Q: What does r²SCAN give for an O atom (neighbours Ga at 1.87 Å (which has 4 O), Ga at 1.89 Å (4 O), Ga at 1.92 Å (5 O)) in amorphous oxide of Ga and Zn in the atomic ratio 2:1 (defect-free, melt-quenched sample 6) (remark: not checked against measurements; a learned potential made the glass)?
A: The initial-state O 1s binding-energy shift (relative to its element's mean in the defect-free film) is 0.46 eV.

Task: estimate the RPBE//rev-vdW-DF2 result for atomic Cl adsorbed on Ni/Si-terminated NiSi(111) precovered with 2.6 PF3 per nm² (1.16 nm² cell) (remark: the same calculation in rev-vdW-DF2 missed its lab check on clean surfaces).
Answer: adsorption energy (negative if bound) -3.38 eV and change in adsorption energy from the clean surface (positive if weaker) 0.07 eV

Task: estimate the PBEsol on HSE06 geometries result for the gallium–hydrogen complex (Ga_Mg–H_i) in rock-salt MgO (charge +1, spin 1/2, about C4v symmetry, nucleus: Ga with 1 H at 1.70 Å and 5 O at 1.85 to 2.12 Å, part of the defect, 1.7 Å from the atom with the most spin) (remark: this charge is never the stable one).
Answer: quadrupole coupling eQVzz/h of ⁶⁹Ga -42.8 MHz and net spin on the atom (in its Voronoi cell) 0.193 electrons

Q: What does rev-vdW-DF2 with HSE06 band edges give for gallium-site strontium (Sr_Ga) in corundum-type Ga2O3 (atoms exchanged with reservoirs of the pure elements) (remark: not converged with the cell's size; not checked against measurements)?
A: The formation energy with Fermi level in mid gap is 1.27 eV and the most stable charge with Fermi level in mid gap is -1 e.

Task: estimate the HSE result for aluminum-site osmium (Os_Al) in wurtzite AlN in P63mc, hexagonal (charge +2, spin 1/2, about Cs symmetry, nucleus: N with 3 Al at 1.95 to 1.96 Å and 1 Os at 2.01 Å, 2.01 Å from the atom with the most spin).
Answer: isotropic ¹⁴N hyperfine coupling a -0.28 MHz, axial ¹⁴N hyperfine coupling b (A∥ = a + 2b) 3.65 MHz, quadrupole coupling eQVzz/h of ¹⁴N 2.61 MHz, field-gradient asymmetry η 0.52, net spin on the atom (in its Voronoi cell) 0.054 electrons and net p spin on the atom (in its PAW sphere) 0.030 electrons

Task: estimate the r²SCAN with semicore states result for an O atom (bonded to 2 In and 1 Ga at 1.82 to 2.17 Å) in amorphous oxide of In and Ga in the atomic ratio 2:1 (defect-free, melt-quenched sample 8) (remark: such values missed their lab check; a learned potential made the glass).
Answer: quadrupole coupling C_Q of ¹⁷O 3.39 MHz

Q: What does rev-vdW-DF2 give for a 180°-rotated stack of CdI2-type monolayer ZnBr2 on monolayer SnSe2 with AbC BaC registry (anion positions in capital letters, lowest plane first, strained to remove the lattice mismatch) (remark: not checked against measurements; sensitive to the choice of valence shells)?
A: The energy relative to AbC AcB stacking is 2.33 meV per unit cell and the interlayer spacing between the facing atomic planes is 3.181 Å.

Q: What does PBEsol on r²SCAN geometries give for lanthanum diffusion by exchange with a vacancy in Mo3Si in Pm-3n, cubic (occupying the Mo lattice site, associated with a missing Mo atom) (remark: not checked against measurements)?
A: The solute-vacancy binding energy (positive if they attract) is 2.95 eV.

Q: What does transition-state theory on r²SCAN+rVV10 with PBEsol's prefactor give for Fe/Ta(110), single adatom at a close-packed step (remark: this method missed its lab check on barriers; the slab's magnetism may be an artefact; the prefactor is assumed, and may be tenfold off)?
A: The rate per path of descending the step by exchange (25 °C) is 16 s⁻¹, the rate per path of descending the step by exchange (100 °C) is 2900 s⁻¹, the rate per path of descending the step by exchange (250 °C) is 1.1e+06 s⁻¹ and the rate per path of descending the step by exchange (400 °C) is 2.8e+07 s⁻¹.

Q: What does harmonic transition-state theory on RPBE//rev-vdW-DF2 give for the splitting of adsorbed SiH3Cl into adsorbed SiH2Cl and one hydrogen adatom on Si-terminated TaSi2(10-12) with silicon predeposited at an areal density of 11.8 atoms/nm² (in-plane cell area 1.53 nm²)?
A: The log10 of the backward rate constant in s⁻¹ (300 °C, per site at unit coverages) is -2.1 and the log10 of the reaction probability per collision from the gas (300 °C) is -10.2.

Task: estimate the r²SCAN result for an O atom (bonded to 2 In and 2 Zn; 3.62 Å from the defect) at interstitial H (charge +1; as a hydroxyl; nearest metals In at 2.6 Å, Zn at 2.6 Å, In at 2.7 Å, In at 2.7 Å and In at 3.0 Å) in amorphous In-Zn oxide (In:Zn = 2:1) (remark: such values missed their lab check; a learned potential made the glass; includes a lasting rearrangement of the glass).
Answer: quadrupole coupling C_Q of ¹⁷O -3.31 MHz and field-gradient asymmetry η 0.51

Q: What does DD-RSH-CAM give for arsenic-site scandium (Sc_As) in alpha-As2Se3 (site 4e (3 × Se, mean bond length 2.42 Å)) (remark: a charge may not be stable; a further charge may be stable)?
A: The lowest stable charge is -1 e.